## Si–Si oxidation by HO2⁻(aq) in silicon modeled as the Si(OH)3-SiH3 cluster, 6 additional explicit water molecules, 1 M etchant, stepwise oxidation
ωB97M-V/C-PCM//B3LYP-D4 results
remark: this method missed its lab check
Gibbs free energy of association of the separated reactants into the reactant complex at 25 °C: -15.7 kJ/mol
ΔG_TS1 relative to the sum of the isolated reactants (Si–O bond making, T = 25 °C): 13.6 kJ/mol
ΔG(separated reactants → intermediate adduct) at 25 °C: -2.3 kJ/mol
ΔG(TS2) vs. separated reactants (Si–O formation, Si–Si and O–O scission, H transfer, 25 °C): 26.3 kJ/mol
Gibbs free energy change from the separated reactants to the product complex at 25 °C: -566.5 kJ/mol

## fluorine-terminated wurtzite ZnO(0001) with 5.6 F/nm² in bridging sites, after HF adsorption at 0.9 molecules/nm², removal of one surface atom as ZnF2(g), 1.08 nm² surface cell
RPBE//r2SCAN+rVV10 results
remark: not checked against measurements; a rebuilt layer, which a real surface needn't reach; an upper bound; the polar slab has an unscreened field
energy of removal at the most favourable site found, using surface ligands where any are needed: 2.77 eV

## extra H atom at an interstitial site near the amorphous HfO2/amorphous SiO2 interface, d = 4.0 Å from interface 2 into a-HfO2, bonding: 1 O (q = +1), 3 Hf (q = -1)
HISS results
remark: one site in one model; a metastable level in HSE06; the H stays a proton, with its electrons on the stack's own atoms; not converged with the cell's size; the same calculation in HSE06 missed its lab check
thermodynamic charge-state transition energy (+1/0) measured from the valence band top of amorphous HfO2: 5.64 eV

## TiI3 on the mixed nitrogen/titanium-terminated TiN (100) surface
detailed balance with unit sticking on RPBE//rev-vdW-DF2 results
remark: the same calculation in rev-vdW-DF2 missed its lab check on binding energies
log10 of the desorption rate constant in s⁻¹ at 200 °C: -0.6
log10 of the desorption rate constant in s⁻¹ at 300 °C: 2.6
log10 of the desorption rate constant in s⁻¹ at 400 °C: 4.9

## isolated neutral Ne–Ge atom pair, lowest state found, referenced to the free atoms
scalar-relativistic CCSD(T) results
remark: not checked against measurements
pair potential V(r) at r = 0.15 Å: 10679.6 eV
pair potential V(r) at r = 0.2 Å: 6135.3 eV
pair potential V(r) at r = 0.25 Å: 3933.0 eV
pair potential V(r) at r = 0.3 Å: 2586.7 eV
pair potential V(r) at r = 0.35 Å: 1749.0 eV
pair potential V(r) at r = 0.4 Å: 1220.8 eV

## clean (0001) facet of Ru, reaction Ru(C6H6)(chd) → C12H13Ru* + H* (by C-H scission; Ru(C6H6)(chd) = (benzene)(1,3-cyclohexadiene)ruthenium) at a full inhibitor layer of bis(dimethylamino)dimethylsilane (bound by SiMe2(NMe2)2 → SiC6H17N2* + ½ H2; 1.9 per nm²), 1.57 nm² supercell
rev-vdW-DF2//r2SCAN+rVV10 results
remark: not checked against measurements; the inhibitors move aside, over an unknown barrier
adsorbed-product state energy with respect to the isolated reactants: -0.35 eV

## the reaction Ir(C2H4)(CO)3* → Ir(CO)3* + C2H4* on Ir(111)
rev-vdW-DF2 results
remark: this method puts whole depositions too far uphill; a ligand is bound by another atom than usual
energy change of the surface reaction, each species adsorbed on its own: 0.05 eV

## the gas-phase oxidative addition Co(CO)3 + CH3CH2I → Co(C2H5)I(CO)3
ωB97X-D3(BJ) results
remark: the path may end in a higher isomer of the product
entropy of reaction at 298 K and 1 bar: -161.7 J/(mol K)
ZPE correction to ΔH_rxn: 2.7 kJ/mol